Calculated properties

crystal & symmetry & case & method & surface energy γ [J/m2] \\
\hline
LiVO2 & R-3m & (11-20) surface, 4.1 Å film & DFT-PBEsol & 1.51 \\